First-principles data

Task: estimate the DFT-PBEsol result for Yb4Ag3PtSb4 [P-43m].
Answer: transverse speed of sound in a polycrystal 1.776 km/s and elastic Debye temperature 204.0 K

Task: estimate the PET-OMAD-S (machine-learned potential) result for La2AlPtGe2 [Pc].
Answer: transverse speed of sound in a polycrystal 2.179 km/s and elastic Debye temperature 256.0 K

Q: What does DFT (r2SCAN) give for Ba2SiSe5 [Cm]?
A: The transverse speed of sound in a polycrystal is 1.427 km/s and the elastic Debye temperature is 151.9 K.

Task: estimate the EAM (force field) result for CuPdAu7 [P312].
Answer: transverse speed of sound in a polycrystal 1.369 km/s and elastic Debye temperature 182.5 K

Q: What does BEEF-vdW give for ordered Sr0.25Ca0.75S [Cmmm]?
A: The transverse speed of sound in a polycrystal is 3.612 km/s and the elastic Debye temperature is 407.5 K.

Task: estimate the DFT (r2SCAN) result for Sc4S3O3 [C2].
Answer: transverse speed of sound in a polycrystal 4.026 km/s and elastic Debye temperature 517.9 K

Task: estimate the PET-OMat-S (machine-learned potential) result for Sc6Ir3Cu2Ag [Immm].
Answer: transverse speed of sound in a polycrystal 2.282 km/s and elastic Debye temperature 294.1 K

Q: What does BEEF-vdW give for Ca2CdTe2S [Immm]?
A: The transverse speed of sound in a polycrystal is 2.227 km/s and the elastic Debye temperature is 238.6 K.

Task: estimate the DFT-PBEsol result for CdZn3Se2STe [Cm].
Answer: transverse speed of sound in a polycrystal 2.061 km/s and elastic Debye temperature 237.6 K

Q: What does PET-OMAD-S (machine-learned potential) give for VMo2P3 [R32]?
A: The transverse speed of sound in a polycrystal is 4.239 km/s and the elastic Debye temperature is 585.7 K.

Task: estimate the DFT-PBEsol result for Hg3Mg3ZnSe7 [R3].
Answer: transverse speed of sound in a polycrystal 1.662 km/s and elastic Debye temperature 186.6 K

Task: estimate the hybrid DFT (HSE06) result for CsNaIn2O2 [Cm].
Answer: transverse speed of sound in a polycrystal 1.540 km/s and elastic Debye temperature 172.7 K

Task: estimate the DFT-PBEsol result for Y3ScCu4Si4 [C2/m].
Answer: transverse speed of sound in a polycrystal 3.450 km/s and elastic Debye temperature 440.1 K

Task: estimate the DFT-PBEsol result for Al4N3P [Cm].
Answer: transverse speed of sound in a polycrystal 5.083 km/s and elastic Debye temperature 724.6 K

Q: What does PET-OMat-S (machine-learned potential) give for Na2TlBiIBr5 [P1]?
A: The transverse speed of sound in a polycrystal is 1.031 km/s and the elastic Debye temperature is 103.5 K.

Task: estimate the DFT-PBEsol result for LaNi2Ga5 [Immm].
Answer: transverse speed of sound in a polycrystal 2.692 km/s and elastic Debye temperature 350.4 K

Q: What does DFT (r2SCAN) give for AgAlSeTe [I212121]?
A: The transverse speed of sound in a polycrystal is 1.825 km/s and the elastic Debye temperature is 202.2 K.

Task: estimate the PET-MAD-S 1.6 (machine-learned potential) result for Hf5ZrRh4Cu2 [I4/mmm].
Answer: transverse speed of sound in a polycrystal 1.544 km/s and elastic Debye temperature 201.7 K

Q: What does DFT (r2SCAN) give for GaAl2N2As [P21]?
A: The transverse speed of sound in a polycrystal is 4.260 km/s and the elastic Debye temperature is 587.9 K.

Task: estimate the DFT-PBEsol result for K3Rh3TeSe5 [Cm].
Answer: transverse speed of sound in a polycrystal 2.244 km/s and elastic Debye temperature 261.2 K

Task: estimate the hybrid DFT (HSE06) result for Cs2AuAlH6 [Cm].
Answer: transverse speed of sound in a polycrystal 0.950 km/s and elastic Debye temperature 112.5 K

Task: estimate the DFT-PBEsol result for Ba2SnPbO6 [R3].
Answer: transverse speed of sound in a polycrystal 2.155 km/s and elastic Debye temperature 282.5 K

Task: estimate the DFT-PBEsol result for Ca2PbWO6 [C2/m].
Answer: transverse speed of sound in a polycrystal 2.316 km/s and elastic Debye temperature 321.2 K

Task: estimate the PET-OMat-S (machine-learned potential) result for MgScCoNi3 [R3m].
Answer: transverse speed of sound in a polycrystal 3.187 km/s and elastic Debye temperature 446.3 K